With DFT (r2SCAN), we obtain for TbCl2F (No. 15) (calculated at 600 K) a lattice thermal conductivity within one 100 nm grain (a) of 1.2 W/(m K), a lattice thermal conductivity within one 100 nm grain (b) of 0.93 W/(m K) and a lattice thermal conductivity within one 100 nm grain (c) of 1.4 W/(m K).
Calculations on V2Mn2BaO8 (No. 142) (calculated at 600 K) with r2SCAN+U yield a lattice thermal conductivity within one 100 nm grain (a) of 1.1 W/(m K), a lattice thermal conductivity within one 100 nm grain (b) of 1.1 W/(m K) and a lattice thermal conductivity within one 100 nm grain (c) of 1.5 W/(m K).